First-principles data

formula & space group & method & heat of formation [eV per atom] \\
\hline
Zr4Cr3Mn5 & No. 194 & PBE & -0.12 \\
KCo3F7 & C2/c & PBE+U & -2.44 \\